Simulation summary

Formula  Symmetry  Case  Functional  Remark  Isotropic ¹⁷O hyperfine coupling a [MHz]  Axial ¹⁷O hyperfine coupling b (A∥ = a + 2b) [MHz]  Quadrupole coupling eQVzz/h of ¹⁷O [MHz]  Net spin on the atom (in its Voronoi cell) [electrons]
polar orthorhombic hafnium dioxide  Pca21  complex of interstitial O and a Si atom occupying a Hf lattice site, charge +1, spin 1/2, about C1 symmetry, nucleus: O with 4 Hf at 2.10 to 2.27 Å, 3.47 Å from the atom with the most spin  PBEsol on HSE06 geometries  the electron may be partly the host's own  -7.65  -7.47  -1.30  0.045